Computed values

formula, space group, system, observed, method, remark, result
Ti5In2Sb(100) surface, "I4/mmm, tetragonal", 10.4 Å thick film, -, DFT (PBEsol), -, electronic DOS in a window of about ±0.2 eV centered on the Fermi energy 1.016 states/eV per atom
Pd4Se, "P-42_1c, tetragonal", -, -, hybrid DFT (HSE06), doubtful: it includes the strain energy of another functional's geometry, formation energy -0.34 eV atom⁻¹
Ba4SO3, "P-43m, cubic", -, -, AM05, -, incompressibility 47 GPa
Hf10VSnSb4, "C2, monoclinic", "W_Hf center (6-fold site), site fraction 1/20", -, DFT (r2SCAN), -, a 12.29 angstrom; lattice parameter b 10.98 angstrom; cell parameter along the c axis 5.571 angstrom; average distance from the impurity site to the 6 nearest atoms 2.801 angstrom; ΔV/V (per-atom volumes) -1.312 %
PbCdSe2, P63mc, "(10-10) surface, 11.0 Å film", -, DFT (r2SCAN), -, mean nearest-neighbour (NN) spacing 2.709 angstrom; film thickness (nucleus to nucleus) 11.90 angstrom; shortest interatomic distance 2.542 angstrom
HfZr2Co9, "R-3m, rhombohedral", -, -, PET-OMat-S (machine-learned potential), -, cell volume per atom 13.1 Å3/atom
W3RuIr2(101) surface, "P4/mmm, tetragonal", 5.4 Å thick film, -, vdW-DF-C09, doubtful: it includes the strain energy of another functional's geometry, surface energy per unit area 3.77 J/m²
scheelite-type BaWO4, I41/a, -, -, DSH, -, computed width of the largest electronic gap close to EF 8.066 eV; computed HOMO-LUMO energy gap ΔEHL 8.066 eV
ScInS3, -, "neutral V_Sc center in a sheet, supercell of 20 atoms", -, DFT (PBEsol), "doubtful: the cell, or its vacuum, may be too small for this result", highest spin magnetic moment among all atomic sites 0.335 μB
SrAu2In(10-10) surface, "P6_3/mmc, hexagonal", 8.3 Å thick film, -, WC, -, work function φ 3.04 eV
YLF (LiYF4), -, "(001) surface plane, 13.3 Å thick film", "bulk LiYF4 (I41/a): optical gap 10.7 eV (single crystal, reflection spectra)", r2SCAN+SOC, -, computed band gap 7.90 eV
V4Cr(10-11) surface, "R-3m, rhombohedral", 6.9 Å thick film, -, DFT (LDA), -, work function φ 3.90 eV
SrAg2Si2, "I4/mmm, tetragonal", -, -, TPSS, -, electronic DOS in a window of about ±0.4 eV centered on the Fermi energy 0.307 states/eV per atom
RhCu4Zn5(110) surface, "P4/mmm, tetragonal", 4.2 Å thick film, -, DFT (r2SCAN), -, surface energy per unit area 1.37 J/m²
Sr2Zn4Ga3Ge, "C222, orthorhombic", "In_Ga center (4-fold site), site fraction 1/9", -, PET-OMat-S (machine-learned potential), -, substitution energy E_sub 0.19 eV
Pd2Bi, "Cmc2_1, orthorhombic", -, -, PET-MAD-S 1.6 (machine-learned potential), -, formation energy -0.22 eV atom⁻¹
ZrAg5, "P4/mmm, tetragonal", -, -, DFT (PBEsol), -, formation energy -0.03 eV atom⁻¹
Ba2Sr6Au, "Fm-3m, cubic", -, -, DFT (PBEsol), -, wavenumber of the lowest-lying optical phonon at the Brillouin zone centre (negative if imaginary) 32.75 1/cm
BaMgF4(010) surface, "Cmcm, orthorhombic", 21.6 Å thick film, -, r2SCAN+SOC, -, surface energy per unit area 0.34 J/m²
MgMoF6, "C2/m, monoclinic", "2D sheet, 1 layer thick", -, vdW-DF-C09, -, highest spin magnetic moment among all atomic sites 1.584 μB
Sc3GaO, "Pm-3m, cubic", -, -, hybrid DFT (HSE06), -, electronic DOS in a window of about ±0.4 eV centered on the Fermi energy 0.526 states/eV per atom
MgPb4S5, "C2/m, monoclinic", "Sb_Pb center (site 1 of 2), site fraction 1/12", -, DFT (r2SCAN), -, computed width of the largest electronic gap close to EF 0.290 eV; computed HOMO-LUMO energy gap ΔEHL 0.000 eV
TaMn, -, "(110)-oriented slab, roughly 13 Å in thickness, outermost Mn sites occupied by Fe", -, DFT (r2SCAN), -, work function φ 4.72 eV
ZrSiO4, "C2/c, monoclinic", -, -, DFT (r2SCAN), -, directional harmonic mean hole mass ⟨1/mh*⟩⁻¹ 1.571 m₀